{"formula": "amorphous In-Ga-Zn oxide (In:Ga:Zn = 4:1:1)", "case": "O atom (bonded to 1 In and 2 Ga; 3.38 Å from the defect) at interstitial H (charge -1; as a hydroxyl; nearest metals In at 2.4 Å, In at 2.4 Å, In at 2.5 Å, In at 2.9 Å and Ga at 3.0 Å)", "xc": "LAK on r2SCAN geometries", "remark": "such values missed their lab check; a learned potential made the glass; metals trap two of the electrons, and in HSE06 such forms are almost never as stable as charge +1; includes a lasting rearrangement of the glass", "quadrupole coupling C_Q of ¹⁷O [MHz]": 4.83}
{"formula": "the gas-phase reaction ZnH(OMe) → ZnH2 + HCHO", "xc": "ωB97M-V//PBE0-D3(BJ)", "remark": "not checked against measurements", "activation enthalpy at 298 K (one step) [kJ/mol]": 152.4, "Gibbs energy of activation at 298 K and 1 bar (one step) [kJ/mol]": 155, "Gibbs energy of activation at 500 K and 1 bar (one step) [kJ/mol]": 156, "Gibbs energy of activation at 700 K and 1 bar (one step) [kJ/mol]": 157}
{"formula": "gas-phase protolysis NiCp2 + CH3OH → Ni(CH3O)Cp + CpH", "xc": "ωB97X-D3(BJ)", "Ni-C distance (reacting bond in the first reactant) [Å]": 2.19, "Ni-C Mayer bond order (reacting bond in the first reactant)": 1.87, "Hirshfeld charge on the Ni in the first reactant [e]": 0.23, "H-O distance (reacting bond in the second reactant) [Å]": 0.96, "H-O Mayer bond order (reacting bond in the second reactant)": 0.98}
{"formula": "polar orthorhombic HfO2 with Si substituting for 6.25% of the cations", "case": "(001) epitaxial film, biaxial strain of +1%, alloy modelled by one Hf30Si2O64 SQS, spatially uniform switching by oxygen transit through the metal planes, via Pbcm", "xc": "HSE06 on r2SCAN+rVV10 geometries", "remark": "not checked against measurements; the polar phase is strongly distorted", "switching barrier [meV per formula unit]": 230.9}
{"formula": "Ir(111) slab with a p(2×2) array of O adatoms in threefold fcc positions (¼ monolayer)", "case": "C atom (bonded to 3 H and Si; one of 3 alike) of intact adsorbed SiMe3(NMe2), adsorbate coverage of 0.98 per nm²", "xc": "r2SCAN+rVV10", "remark": "at best metastable, as a reacted form is lower", "bond length C-H [Å]": 1.09, "bond length C-Si [Å]": 1.86, "height above the adsorbate-free surface's top heavy atom [Å]": 2.7}
{"formula": "loss of H⁺ and H2O from [CdF(H2O)5]⁺ to give [CdF(OH)(H2O)3] in water", "xc": "r2SCAN-D4/SMD//B3LYP-D4 with no outer waters and a literature proton hydration energy", "remark": "the same calculation in ωB97M-V/SMD missed its lab check; the method's mean absolute error on like measurements is 4.0 log units; a structure keeps a stray imaginary mode", "pKa at 25 °C": 11.2}
{"formula": "wurtzite AlN", "sg": "P63mc", "case": "Ge on Al's site next to Si on Al's site, in its lowest form at each charge", "xc": "DD-r2SCAN", "remark": "not checked against measurements", "relaxation volume (charge -2, Fermi level at the valence band top) [Å³]": 11.6, "relaxation volume (charge -2, Fermi level at the conduction band bottom) [Å³]": -2.4, "slope of the formation energy with tensile biaxial strain in the (001) plane (charge -2, Fermi level at the valence band top) [meV/%]": -286, "slope of the formation energy with tensile strain under uniaxial stress along [100] (charge -2, Fermi level at the valence band top, minimum over orientations) [meV/%]": -116, "slope of the formation energy with tensile strain under uniaxial stress along [100] (charge -2, Fermi level at the valence band top, maximum over orientations) [meV/%]": -75}
{"formula": "(-111) facet of monoclinic HfO2 hydroxylated to 2.3 terminal and 2.3 bridging OH sites per nm²", "case": "band of the Hf-O stretch of OH bonded to two Hf (mixed with the skeletal bend at Hf bonded to three Cl and three O; one mode per cell) at the reacting site before the step O-HfCl3* + H2O → O-HfCl2(OH)* + HCl (earlier: HfCl4 binds at O-H and loses Cl as HCl), supercell cross-section 1.3 nm²", "xc": "rev-vdW-DF2", "mean length of the stretching bonds [Å]": 2.159}
{"formula": "dried amorphous SiO2, with strained, exposed Si and 1.4 free OH per nm²", "case": "F atom (bonded to Si of the surface; one of 2 alike) of reacted ClF3 (split into ClFO (with O from the slab, with no bond to the surface) and 2 × F (on Si)), coverage 0.69 per nm²", "xc": "r2SCAN+rVV10", "remark": "one small patch, and a learned potential made the glass; the surface is metastable, as it has a lower form; other products may be lower", "bond length F-Si (to the surface) [Å]": 1.58, "height above the adsorbate-free surface's top heavy atom [Å]": 0.0}
{"formula": "Mo(CO)3 adsorbed on the Mo(111) surface", "xc": "rev-vdW-DF2", "remark": "this method missed its lab check", "formation energy (against Mo(s), CH4(g), H2O(g) and H2(g)) [eV]": 2.64}
{"formula": "fourth intermediate in the aqueous cleavage of the Ge-O bond of GeF3-OSiH3 (a cluster model of SiGe's oxide) by HF", "case": "3 further explicit waters, etchant at 1 mol/L, associative path; at this point: adduct", "xc": "ωB97M-V/SMD//B3LYP-D4", "Ge-O Wiberg bond order (bond to the leaving group)": 0.34, "intrinsic atomic orbital charge on the central Ge [e]": 1.86, "intrinsic atomic orbital charge on the leaving O [e]": -0.80}
{"formula": "reduced-density amorphous InGaZnO4 (ρ = 5.53 g cm⁻³)", "case": "O atom (bonded to 2 Ga and 1 Zn; 3.27 Å from the defect) at an O vacancy (charge +2; the missing O was bonded to 1 In, 1 Ga and 2 Zn; nearest metals Ga at 2.4 Å, In at 2.5 Å, Zn at 2.5 Å, Zn at 2.8 Å and Ga at 3.2 Å)", "xc": "HSE06 on r2SCAN geometries", "remark": "such values missed their lab check; a learned potential made the glass", "quadrupole coupling C_Q of ¹⁷O [MHz]": 4.97}
{"formula": "gas-phase reaction Li(OiPr) → Li(OH) + propene", "xc": "transition-state theory on CCSD(T)//PBE0-D3(BJ)", "remark": "not checked against measurements", "log10 of the high-pressure rate constant in s⁻¹ (200 °C)": -13.8, "log10 of the high-pressure rate constant in s⁻¹ (300 °C)": -9.1, "log10 of the high-pressure rate constant in s⁻¹ (400 °C)": -5.7}
{"formula": "gaseous AlMe2(CF3)", "case": "name: dimethyl(trifluoromethyl)aluminium", "xc": "ωB97M-V//ωB97X-D3(BJ)", "vertical ionization energy [eV]": 10.64, "adiabatic ionization energy [eV]": 9.40}
{"formula": "dissociation of adsorbed HCHO into adsorbed CH2 and O on the Al/Rh-terminated RhAl(110) surface", "xc": "harmonic transition-state theory on optB88-vdW//rev-vdW-DF2", "remark": "the same calculation in rev-vdW-DF2 missed its lab check on barriers", "log10 of the forward rate constant in s⁻¹ (200 °C)": 8.7, "log10 of the forward rate constant in s⁻¹ (300 °C)": 9.5, "log10 of the forward rate constant in s⁻¹ (400 °C)": 10.1, "log10 of the backward rate constant in s⁻¹ (300 °C, per site at unit coverages)": 4.9, "log10 of the reaction probability per collision from the gas (300 °C)": 0.0}
{"formula": "a-TiO2 with an OH site density of 4.1 sites/nm²", "case": "reaction O-H* + Mo(NMe2)4 → O-Mo(NMe2)3* + HNMe2 (Mo(NMe2)4 = tetrakis(dimethylamido)molybdenum), simulation cell cross-section 1.46 nm²", "xc": "rev-vdW-DF2//r2SCAN+rVV10", "remark": "r2SCAN+rVV10 missed its lab check on barriers; a lower path may exist; one patch of a glass that a learned potential made", "transition-state energy (relative to the separated reactants) [eV]": -1.54}